DFT results

[r2SCAN+rVV10] monoclinic AsPSe₃ (space group No. 14): total magnetic moment per atom = 0.00 Bohr magnetons per atom
[DFT (r2SCAN)] SrCaHo2Sb2Se2 (space group I4/mmm) (remark: 4f moments left out): total magnetic moment per atom = 0.00 Bohr magnetons per atom
[DFT (r2SCAN)] orthorhombic Ni₃Ta₇O₂₀ (space group No. 65) (remark: the magnetic order is undecided): total magnetic moment per atom = 0.03 Bohr magnetons per atom
[DFT (r2SCAN)] monoclinic NaY₁₁C₆ (space group No. 8) (remark: the magnetic order is undecided): total magnetic moment per atom = 0.15 Bohr magnetons per atom
[r2SCAN+U+rVV10] NaGdTi16Ge14O48 (space group R3) (remark: the magnetic order is undecided): total magnetic moment per atom = 0.09 Bohr magnetons per atom
[DFT (r2SCAN)] triclinic Ba₅Sr₁₂ZnFe₁₂N₂₄ (space group No. 1): total magnetic moment per atom = 0.00 Bohr magnetons per atom
[DFT (r2SCAN)] triclinic SrBi₁₂Sc₁₀ZrO₃₆ (space group No. 1): total magnetic moment per atom = 0.00 Bohr magnetons per atom
[r2SCAN+rVV10] rhombohedral MnTiTa₁₃W₁₃O₇₇ (space group No. 146): total magnetic moment per atom = 0.00 Bohr magnetons per atom
[r2SCAN+D4] trigonal HgAs₂O₆ (space group No. 162): total magnetic moment per atom = 0.00 Bohr magnetons per atom
[r2SCAN+rVV10] tetragonal LiAsTeO₆ (space group No. 113): total magnetic moment per atom = 0.00 Bohr magnetons per atom
[DFT (r2SCAN)] Ca2Ge (space group P-62m): total magnetic moment per atom = 0.00 Bohr magnetons per atom
[DFT (r2SCAN)] La2HfZrTa2O12 (space group Pc): total magnetic moment per atom = 0.00 Bohr magnetons per atom
[DFT (r2SCAN)] Sc4C2SbH2 (space group P63/mmc): total magnetic moment per atom = 0.00 Bohr magnetons per atom
[DFT (r2SCAN)] rhombohedral Zn₃N₂ (space group No. 166): total magnetic moment per atom = 0.00 Bohr magnetons per atom
[DFT (r2SCAN)] monoclinic KOH (space group No. 14): total magnetic moment per atom = 0.00 Bohr magnetons per atom
[DFT (r2SCAN)] YCu5S4 (space group R3m): total magnetic moment per atom = 0.00 Bohr magnetons per atom
[DFT (r2SCAN)] hexagonal CaWN₂ (space group No. 187): total magnetic moment per atom = 0.00 Bohr magnetons per atom
[HSE06+D3] K7AsS2 (space group Ibam): total magnetic moment per atom = 0.00 Bohr magnetons per atom
[r2SCAN+rVV10] monoclinic Cs₂SnTe₄ (space group No. 15): total magnetic moment per atom = 0.00 Bohr magnetons per atom
[DFT (r2SCAN)] W2Mn4Si5 (space group Ibam): total magnetic moment per atom = 0.00 Bohr magnetons per atom
[r2SCAN+rVV10] FeNiGa6 (space group Pmn21): total magnetic moment per atom = 0.00 Bohr magnetons per atom
[DFT (r2SCAN)] antiperovskite La3AlN (space group Pm-3m): total magnetic moment per atom = 0.00 Bohr magnetons per atom
[r2SCAN+rVV10] orthorhombic RbKCuP (space group No. 57): total magnetic moment per atom = 0.00 Bohr magnetons per atom
[DFT (r2SCAN)] monoclinic CuTiTeO₆ (space group No. 5): total magnetic moment per atom = 0.00 Bohr magnetons per atom
[r2SCAN+rVV10] orthorhombic MgBeTe₂ (space group No. 33): total magnetic moment per atom = 0.00 Bohr magnetons per atom
[DFT (r2SCAN)] hexagonal BaCu₂Au₃ (space group No. 191): total magnetic moment per atom = 0.00 Bohr magnetons per atom
[r2SCAN+rVV10] Nb4Co5Sb5 (space group I-4): total magnetic moment per atom = 0.00 Bohr magnetons per atom
[DFT (r2SCAN)] tetragonal LiBaAgSnS₄ (space group No. 82): total magnetic moment per atom = 0.00 Bohr magnetons per atom
[r2SCAN+rVV10] monoclinic Ca₂AgGaTe₄ (space group No. 11): total magnetic moment per atom = 0.00 Bohr magnetons per atom
[DFT (r2SCAN)] Ni3Cu2 (space group I4/mmm) (remark: the magnetic order is undecided): total magnetic moment per atom = 0.42 Bohr magnetons per atom
[DFT (r2SCAN)] LaCuSb2 (space group I4/mmm): total magnetic moment per atom = 0.00 Bohr magnetons per atom
[DFT (r2SCAN)] tetragonal Ta₂WSb (space group No. 129): total magnetic moment per atom = 0.00 Bohr magnetons per atom